crystal  system  method  remark  initial-state contribution to the substrate-referenced nitrogen 1s binding-energy shift [eV]
NH-terminated TiN(111) (1 ML of NH on the sites of the next N layer)  N atom (in C4H13N2Si; bonded to 2 C and Si; accepting an H bond from N; one of 2 alike) of the adsorbed product of the step N-H* + SiH(NMe2)3 → N-SiH(NMe2)2* + HNMe2, coverage 1.08 per nm²  r2SCAN ΔSCF on r2SCAN+rVV10 geometries  its lab check passed, but had no case like this; an idealized termination; the product may have lower forms  0.10